Computed values

MS1 gives tetragonal Rh6Mg4InGa (space group I4/mmm, no. 139) a density of states N(E) averaged over approximately EF ± 0.4 eV of 0.396 states/eV per atom. PBEsol predicts that the monoclinic FeCo2(110) surface (space group C2/m, no. 12) (3.4 Å film) has a work function Φ of 4.25 eV. HSE06 gives SnGe3O8 (space group P2/m) a theoretical largest Eg near the Fermi energy of 3.295 eV and a theoretical HOMO-LUMO gap of 3.295 eV. PBEsol gives the (010) surface of TiCoSi (space group P21/m) (7.3 Å film) a density of states N(E) averaged over approximately EF ± 0.2 eV of 0.881 states/eV per atom.